AM05 predicts that PbAlAg4Sr2Ge2 (C2) (remark: doubtful: it includes the strain energy of another functional's geometry) has an energy of mixing from SrAg2PbGe and SrAg2AlGe in the Imm2 structure of -6.329 meV/atom.